Rh8Ge in I4/mmm, under biaxial strain of +3% in the (110) plane
functional: GGA-PBEsol
cell volume per atom: 13.8 Å³ per atom